Calculated properties

Pt1 Si1 Ta1 (Cmcm) / HSE06 hybrid DFT (remark: doubtful: it includes the strain energy of another functional's geometry) / relative energy E_rel (reference: Pnma structure): 197.0 meV/atom
CSe2 (Pna21) / PET-OMat-S (machine-learned potential) (remark: doubtful: it includes the strain energy of another functional's geometry) / relative energy E_rel (reference: Pnma structure): 0.19 meV/atom
zirconium monogermanide (F-43m) / PET-OMAD-S (machine-learned potential) / relative energy E_rel (reference: Pnma structure): 1200 meV/atom
LaAu (Pm-3m) / AM05 (remark: doubtful: it includes the strain energy of another functional's geometry) / relative energy E_rel (reference: Pnma structure): 57.59 meV/atom
tin(II) bromide (P-3m1) / HSE06 hybrid DFT (remark: doubtful: it includes the strain energy of another functional's geometry) / relative energy E_rel (reference: Pnma structure): 20.98 meV/atom
uranium diantimonide (P4/nmm) / PET-OMat-S (machine-learned potential) (remark: not the ground state) / relative energy E_rel (reference: Pnma structure): -33.48 meV/atom
Ga1 Pd1 Sc1 (P63/mmc) / WC (remark: doubtful: it includes the strain energy of another functional's geometry) / relative energy E_rel (reference: Pnma structure): 5.63 meV/atom
Ca1 Cd1 (Fd-3m) / rVV10 (remark: doubtful: it includes the strain energy of another functional's geometry) / relative energy E_rel (reference: Pnma structure): 86.10 meV/atom
Au1 Sn1 Zr1 (P63mc) / r2SCAN meta-GGA / relative energy E_rel (reference: Pnma structure): 0.83 meV/atom
HgO (F-43m) / r2SCAN+D3(BJ) / relative energy E_rel (reference: Pnma structure): 166.9 meV/atom
CsPbBr3 (I4/mcm) / r2SCAN meta-GGA / relative energy E_rel (reference: Pnma structure): 7.19 meV/atom
rhodium germanide (F-43m) / DFT-LDA (remark: doubtful: it includes the strain energy of another functional's geometry) / relative energy E_rel (reference: Pnma structure): 650.8 meV/atom
oxygen difluoride (P42/mnm) / RPA@r2SCAN / relative energy E_rel (reference: Pnma structure): 718.6 meV/atom
vanadium monosulfide (Fm-3m) / RPA@PBEsol (remark: not the ground state; doubtful: it includes the strain energy of another functional's geometry) / relative energy E_rel (reference: Pnma structure): 305.1 meV/atom
Na1 O4 Ti2 (Fd-3m) / LAK (remark: doubtful: it includes the strain energy of another functional's geometry) / relative energy E_rel (reference: Pnma structure): 35.74 meV/atom
hexagonal tungsten mononitride (P-6m2) / HSE06 hybrid DFT (remark: doubtful: it includes the strain energy of another functional's geometry) / relative energy E_rel (reference: Pnma structure): 139.1 meV/atom